DFT results

r²SCAN+rVV10 run on monoclinic Sn5S6 (space group No. 12) finished: bulk over shear modulus = 2.03, longitudinal sound speed = 3.79 km/s, transverse sound speed = 2.07 km/s, mean sound speed = 2.31 km/s, Debye temperature = 237 K, minimum lattice thermal conductivity = 0.53 W/(m K)
DFT (r2SCAN) run on Ti2Pd9Zn (space group P4/mmm) (remark: metallic, and in good metals electrons carry most of the heat) finished: bulk over shear modulus = 2.66, longitudinal sound speed = 5.11 km/s, transverse sound speed = 2.56 km/s, mean sound speed = 2.87 km/s, Debye temperature = 349 K, minimum lattice thermal conductivity = 0.95 W/(m K)
DFT (r2SCAN) run on monoclinic Rh4Si3P (space group No. 6) (remark: metallic, and in good metals electrons carry most of the heat) finished: bulk over shear modulus = 1.99, longitudinal sound speed = 6.57 km/s, transverse sound speed = 3.60 km/s, mean sound speed = 4.02 km/s, Debye temperature = 499 K, minimum lattice thermal conductivity = 1.3 W/(m K)
DFT (r2SCAN) run on monoclinic Ca7Ge2NbN9 (space group No. 11) finished: bulk over shear modulus = 1.65, longitudinal sound speed = 6.80 km/s, transverse sound speed = 3.94 km/s, mean sound speed = 4.37 km/s, Debye temperature = 533 K, minimum lattice thermal conductivity = 1.4 W/(m K)
DFT (r2SCAN) run on cubic Nb2Cd2O7 (space group No. 227) finished: bulk over shear modulus = 1.92, longitudinal sound speed = 6.73 km/s, transverse sound speed = 3.73 km/s, mean sound speed = 4.16 km/s, Debye temperature = 530 K, minimum lattice thermal conductivity = 1.4 W/(m K)
DFT (r2SCAN) run on orthorhombic In2YbS4 (space group No. 66) finished: bulk over shear modulus = 2.15, longitudinal sound speed = 3.62 km/s, transverse sound speed = 1.94 km/s, mean sound speed = 2.17 km/s, Debye temperature = 224 K, minimum lattice thermal conductivity = 0.50 W/(m K)
DFT (r2SCAN) run on hexagonal Al3Fe2Ti3 (space group No. 189) (remark: metallic, and in good metals electrons carry most of the heat) finished: bulk over shear modulus = 1.51, longitudinal sound speed = 6.76 km/s, transverse sound speed = 4.00 km/s, mean sound speed = 4.44 km/s, Debye temperature = 535 K, minimum lattice thermal conductivity = 1.4 W/(m K)
r²SCAN+U run on monoclinic Ti2NiO5 (space group No. 15) finished: bulk over shear modulus = 2.26, longitudinal sound speed = 8.12 km/s, transverse sound speed = 4.28 km/s, mean sound speed = 4.79 km/s, Debye temperature = 652 K, minimum lattice thermal conductivity = 1.9 W/(m K)
DFT (r2SCAN) run on Ca8Al3 (space group P-1) (remark: metallic, and in good metals electrons carry most of the heat) finished: bulk over shear modulus = 1.39, longitudinal sound speed = 5.37 km/s, transverse sound speed = 3.26 km/s, mean sound speed = 3.60 km/s, Debye temperature = 337 K, minimum lattice thermal conductivity = 0.65 W/(m K)
DFT (r2SCAN) run on rhombohedral GaPt2Sc4 (space group No. 166) (remark: metallic, and in good metals electrons carry most of the heat) finished: bulk over shear modulus = 2.72, longitudinal sound speed = 4.57 km/s, transverse sound speed = 2.27 km/s, mean sound speed = 2.55 km/s, Debye temperature = 281 K, minimum lattice thermal conductivity = 0.69 W/(m K)
DFT (r2SCAN) run on tetragonal PdIrMg2 (space group No. 123) (remark: metallic, and in good metals electrons carry most of the heat) finished: bulk over shear modulus = 2.02, longitudinal sound speed = 4.79 km/s, transverse sound speed = 2.62 km/s, mean sound speed = 2.92 km/s, Debye temperature = 352 K, minimum lattice thermal conductivity = 0.91 W/(m K)
DFT (r2SCAN) run on cubic Ag8Ca19N7 (space group No. 225) (remark: metallic, and in good metals electrons carry most of the heat) finished: bulk over shear modulus = 2.17, longitudinal sound speed = 4.52 km/s, transverse sound speed = 2.42 km/s, mean sound speed = 2.70 km/s, Debye temperature = 285 K, minimum lattice thermal conductivity = 0.66 W/(m K)
DFT (r2SCAN) run on orthorhombic Pd4Sc3Si4 (space group No. 71) (remark: metallic, and in good metals electrons carry most of the heat) finished: bulk over shear modulus = 1.88, longitudinal sound speed = 6.33 km/s, transverse sound speed = 3.53 km/s, mean sound speed = 3.93 km/s, Debye temperature = 463 K, minimum lattice thermal conductivity = 1.2 W/(m K)
DFT (r2SCAN) run on cubic GaCu6Y12 (space group No. 204) (remark: metallic, and in good metals electrons carry most of the heat) finished: bulk over shear modulus = 2.02, longitudinal sound speed = 4.28 km/s, transverse sound speed = 2.34 km/s, mean sound speed = 2.61 km/s, Debye temperature = 265 K, minimum lattice thermal conductivity = 0.58 W/(m K)
DFT (r2SCAN) run on beta-GaAgO2 finished: bulk over shear modulus = 7.21, longitudinal sound speed = 4.58 km/s, transverse sound speed = 1.57 km/s, mean sound speed = 1.78 km/s, Debye temperature = 222 K, minimum lattice thermal conductivity = 0.75 W/(m K)
DFT (r2SCAN) run on SrLaNi2As2 (space group P-3m1) (remark: metallic, and in good metals electrons carry most of the heat) finished: bulk over shear modulus = 2.00, longitudinal sound speed = 4.70 km/s, transverse sound speed = 2.57 km/s, mean sound speed = 2.87 km/s, Debye temperature = 310 K, minimum lattice thermal conductivity = 0.72 W/(m K)
DFT (r2SCAN) run on tetragonal AlCrP (space group No. 107) finished: bulk over shear modulus = 1.12, longitudinal sound speed = 8.59 km/s, transverse sound speed = 5.49 km/s, mean sound speed = 6.03 km/s, Debye temperature = 781 K, minimum lattice thermal conductivity = 2.1 W/(m K)
DFT (r2SCAN) run on cubic Re2Zr4N (space group No. 227) (remark: metallic, and in good metals electrons carry most of the heat) finished: bulk over shear modulus = 2.33, longitudinal sound speed = 5.40 km/s, transverse sound speed = 2.82 km/s, mean sound speed = 3.16 km/s, Debye temperature = 365 K, minimum lattice thermal conductivity = 0.93 W/(m K)
r²SCAN+rVV10 run on orthorhombic VK4P2S9 (space group No. 33) finished: bulk over shear modulus = 1.97, longitudinal sound speed = 4.08 km/s, transverse sound speed = 2.24 km/s, mean sound speed = 2.50 km/s, Debye temperature = 252 K, minimum lattice thermal conductivity = 0.55 W/(m K)
DFT (r2SCAN) run on Tutton salt Cs2Zn(SO4)2·6H2O finished: bulk over shear modulus = 2.88, longitudinal sound speed = 3.71 km/s, transverse sound speed = 1.81 km/s, mean sound speed = 2.03 km/s, Debye temperature = 267 K, minimum lattice thermal conductivity = 0.79 W/(m K)
DFT (r2SCAN) run on La2Si3O9 (space group P63/m) finished: bulk over shear modulus = 1.87, longitudinal sound speed = 4.96 km/s, transverse sound speed = 2.77 km/s, mean sound speed = 3.09 km/s, Debye temperature = 377 K, minimum lattice thermal conductivity = 0.98 W/(m K)
DFT (r2SCAN) run on AgZnRhF6 (space group P-31c) finished: bulk over shear modulus = 3.49, longitudinal sound speed = 3.90 km/s, transverse sound speed = 1.78 km/s, mean sound speed = 2.00 km/s, Debye temperature = 247 K, minimum lattice thermal conductivity = 0.71 W/(m K)
DFT (r2SCAN) run on SrMg3In2 (space group C2/m) (remark: metallic, and in good metals electrons carry most of the heat) finished: bulk over shear modulus = 1.87, longitudinal sound speed = 4.00 km/s, transverse sound speed = 2.24 km/s, mean sound speed = 2.49 km/s, Debye temperature = 245 K, minimum lattice thermal conductivity = 0.52 W/(m K)
DFT (r2SCAN) run on Ag2Al3 (space group Immm) (remark: metallic, and in good metals electrons carry most of the heat) finished: bulk over shear modulus = 3.50, longitudinal sound speed = 4.80 km/s, transverse sound speed = 2.18 km/s, mean sound speed = 2.46 km/s, Debye temperature = 288 K, minimum lattice thermal conductivity = 0.79 W/(m K)
DFT (r2SCAN) run on tetragonal Rh4Ba3Ge16 (space group No. 139) (remark: metallic, and in good metals electrons carry most of the heat) finished: bulk over shear modulus = 3.43, longitudinal sound speed = 4.16 km/s, transverse sound speed = 1.91 km/s, mean sound speed = 2.15 km/s, Debye temperature = 233 K, minimum lattice thermal conductivity = 0.59 W/(m K)
r²SCAN+rVV10 run on C18H10BrFNNiS10 (space group P1) finished: bulk over shear modulus = 2.16, longitudinal sound speed = 3.17 km/s, transverse sound speed = 1.69 km/s, mean sound speed = 1.89 km/s, Debye temperature = 232 K, minimum lattice thermal conductivity = 0.62 W/(m K)
r²SCAN+rVV10 run on Cs4P2Se9 (space group C2/c) finished: bulk over shear modulus = 2.16, longitudinal sound speed = 2.39 km/s, transverse sound speed = 1.28 km/s, mean sound speed = 1.43 km/s, Debye temperature = 130 K, minimum lattice thermal conductivity = 0.26 W/(m K)
DFT (r2SCAN) run on tetragonal Ru4WTa5 (space group No. 123) (remark: metallic, and in good metals electrons carry most of the heat) finished: bulk over shear modulus = 3.45, longitudinal sound speed = 4.84 km/s, transverse sound speed = 2.21 km/s, mean sound speed = 2.49 km/s, Debye temperature = 295 K, minimum lattice thermal conductivity = 0.81 W/(m K)
DFT (r2SCAN) run on monoclinic Ca2NaIO6 (space group No. 14) finished: bulk over shear modulus = 1.71, longitudinal sound speed = 6.07 km/s, transverse sound speed = 3.48 km/s, mean sound speed = 3.87 km/s, Debye temperature = 494 K, minimum lattice thermal conductivity = 1.3 W/(m K)
DFT (r2SCAN) run on orthorhombic AuAgHf4N2 (space group No. 38) (remark: metallic, and in good metals electrons carry most of the heat) finished: bulk over shear modulus = 2.09, longitudinal sound speed = 4.58 km/s, transverse sound speed = 2.48 km/s, mean sound speed = 2.77 km/s, Debye temperature = 330 K, minimum lattice thermal conductivity = 0.85 W/(m K)
r²SCAN+rVV10 run on C28H38Cl2Cu2N2P2PtS2 (space group P-1) finished: bulk over shear modulus = 2.21, longitudinal sound speed = 3.10 km/s, transverse sound speed = 1.65 km/s, mean sound speed = 1.84 km/s, Debye temperature = 249 K, minimum lattice thermal conductivity = 0.74 W/(m K)
DFT (r2SCAN) run on tetragonal FeTi5Sb2 (space group No. 140) (remark: metallic, and in good metals electrons carry most of the heat) finished: bulk over shear modulus = 2.03, longitudinal sound speed = 5.62 km/s, transverse sound speed = 3.06 km/s, mean sound speed = 3.41 km/s, Debye temperature = 392 K, minimum lattice thermal conductivity = 0.97 W/(m K)